DFT results

Formula  Space group  Method  Formation enthalpy [eV per atom]
TaZrSe4  P2/m  r2SCAN+D3(BJ)  -1.2
MoP  I41md  PET-OMat-S (machine-learned potential)  -0.6
ZnAlGaSe4  I-4  DFT (r2SCAN)  -0.9
Zr2GeSn  P3m1  revPBE  0.0